Calculated properties

TiSi$_{2}$ (titanium disilicide) (Cmcm), C bound to the Ti vacancy; r2SCAN+rVV10 on rescaled r2SCAN geometries (remark: not checked against measurements); log10 of the vacancy concentration per host atom required to trap 50% of the C at 100 °C -8.7; log10 of the vacancy concentration per host atom required to trap 50% of the C at 400 °C -5.0; log10 of the vacancy concentration per host atom required to trap 50% of the C at 800 °C -3.2
amorphous HfO2 with 6.7 OH per nm², N atom (in C12H33HfN4; bonded to 2 C and Hf; one of 3 alike) of reacted Hf(NEtMe)4 (turned into C12H33HfN4 (with H from the slab, on O)), coverage 0.42 per nm²; r2SCAN ΔSCF on r2SCAN+rVV10 geometries (remark: its lab check passed, but had no case like this; one small patch, and a learned potential made the glass; other products may be lower); binding energy E$_{b}$ of the nitrogen 1s level with respect to the vacuum level of the surface without adsorbates (calibrated to one measured line) 401.56 eV
anatase TiO$_{2}$ supercell of 16 formula units with 1 In and 1 V substituting for Ti, space group P1, fully optimized lattice, most stable atomic arrangement found; r2SCAN+rVV10 (remark: not checked against measurements); effective coordination number (ECoN) of V 4.8; largest deviation of V from its ideal lattice site 0.28 Å; mean bond distance around In 2.113 Å; minimum In bond distance d$_{min}$ 2.046 Å; effective coordination number (ECoN) of In 5.9; largest deviation of In from its ideal lattice site 0.05 Å
alpha-quartz silicon dioxide, Ga substitutional on Si neighboring the Na interstitial, defect charge +1, electron spin 1/2, point symmetry ~C1; HSE06 hybrid DFT (remark: HSE06, which gave the structure, may spread the hole too far); total spin-up minus spin-down population of the Ga atoms -0.01 electrons; total spin-up minus spin-down population of the Na atoms 0.00 electrons; total spin-up minus spin-down population of the O atoms 1.02 electrons; total spin-up minus spin-down population of the Si atoms -0.01 electrons